Task: estimate the vdW-DF-cx result for Cu₁₂AlZnBi₂ [No. 187] (remark: doubtful: it includes the strain energy of another functional's geometry).
Answer: energy of mixing from Cu6AlBi and Cu6ZnBi in the P-6m2 structure -0.118 meV/atom